Computed values

Compound  Space group  System  Theory  Remark  Overall reaction energy, normalised to the number of atoms removed [eV]
SnO2(110) (rutile, fluorinated, F coverage 9.3 nm⁻²)  -  reaction Sn* + 4 F* + 4 HCOOH(g) → Sn vacancy + Sn(HCOO)4(g) + 4 HF(g) at a top Sn atom (originally bonded to 5 O and 1 F), A = 1.29 nm² per surface cell  r2SCAN+rVV10  this method missed its lab check on which materials etch; sensitive to the slab's thickness  5.39
bulk crystalline MgCl2  R-3m  etch reaction MgCl2(s) + Hdmae(g) → MgCl(dmae)(g) + HCl(g) (dmae = 2-dimethylaminoethoxide)  rev-vdW-DF2//r2SCAN+rVV10  only r2SCAN+rVV10 has a lab check's verdict  2.40
bulk FeCl2  C2/m  etch reaction FeCl2(s) + 2 Hhfac(g) → Fe(hfac)2(g) + 2 HCl(g)  HSE06-D3(BJ)//r2SCAN+rVV10  only r2SCAN+rVV10 has a lab check's verdict  1.65
bare (111) facet of bixbyite-structured Y2O3  -  reaction Y* + 3 HCl(g) + DME(g) → Y vacancy holding 3 H + YCl3(DME)(g) (DME = 1,2-dimethoxyethane) at a top Y atom (originally bonded to 5 O), A = 1.94 nm² per surface cell  r2SCAN+rVV10  not checked against measurements  -2.32
bulk crystalline MgO  Fm-3m  etch reaction MgO(s) + 2 HCl(g) + NMe3(g) → MgCl2(NMe3)(g) + H2O(g)  rev-vdW-DF2//r2SCAN+rVV10  only r2SCAN+rVV10 has a lab check's verdict  0.02
CdF2(111) facet  -  reaction Cd* + 2 F* + Zn(C2H5)2(g) → Cd vacancy + CdF(C2H5)(g) + ZnF(C2H5)(g) at a top Cd atom (originally bonded to 7 F), A = 1.50 nm² per surface cell  ωB97M-V//r2SCAN+rVV10  r2SCAN+rVV10 missed its lab check on which materials etch  4.00
HfF4 in the amorphous phase  -  reaction Hf* + 4 F* + 3 HNMe2(g) → Hf vacancy + HfF(NMe2)3(g) + 3 HF(g) at a top Hf atom (originally bonded to 6 F), A = 1.39 nm² per surface cell  rev-vdW-DF2//r2SCAN+rVV10  r2SCAN+rVV10 missed its lab check on which materials etch; one site of one small amorphous model  5.53
α-AlF3(11-20)  -  reaction Al* + 3 F* + 3 H(Me2amd)(g) → Al vacancy + Al(Me2amd)3(g) + 3 HF(g) (Me2amd = N,N'-dimethylacetamidinate) at a top Al atom (originally bonded to 5 F), A = 1.39 nm² per surface cell  RPBE//r2SCAN+rVV10  r2SCAN+rVV10 missed its lab check on which materials etch  3.79